| Compound | Space group | Case | Theory | Remark | MLIP activation barrier Ea for CH4 dissociation from the gas phase at MLIP-optimized geometries [eV] | Activation energy for CH4* dissociation (ML potential energies and geometries) [eV] | CH4 dissociation TS energy from a machine-learning potential on structures it optimized [eV] |
|---|---|---|---|---|---|---|---|
| orthorhombic Ca3Ni4As4 | Immm, no. 71 | (013) slab | PET-MAD, on structures that it relaxed and DFT didn't | on (013), C next to Ca, H to Ca and Ni | 0.53 | 0.85 | 0.53 |